Compound	Space group	Functional	Remark	Highest zone-center phonon [cm-1]
Pb3GeS4	#2	DFT-r2SCAN	without LO-TO splitting	289
beta-TeI	-	r²SCAN+rVV10	without LO-TO splitting	168
AlYCaO4	#107	DFT-r2SCAN	without LO-TO splitting	810
NaCaVO4	Cmcm	DFT-r2SCAN	without LO-TO splitting	911
BiSrLiSe3	#44	r²SCAN+rVV10	without LO-TO splitting	211
KBS2O8	#130	DFT-r2SCAN	without LO-TO splitting	1410
BaRa2F6	#164	DFT-r2SCAN	without LO-TO splitting	295
RhAsS	#29	DFT-r2SCAN	without LO-TO splitting	386
MoNbCsO6	#46	DFT-r2SCAN	without LO-TO splitting	921
NaAsF6	Fm-3m	DFT-r2SCAN	without LO-TO splitting	681
FeAsS	#14	DFT-r2SCAN	without LO-TO splitting	452
SnS	#11	r²SCAN+rVV10	without LO-TO splitting	244
ScBaKF6	#143	DFT-r2SCAN	without LO-TO splitting	506
Ti9Nd8O24S6	#12	DFT-r2SCAN	without LO-TO splitting	950
Al2VO8P	#81	DFT-r2SCAN	without LO-TO splitting	1168
Mg2CaN2	#164	DFT-r2SCAN	without LO-TO splitting	517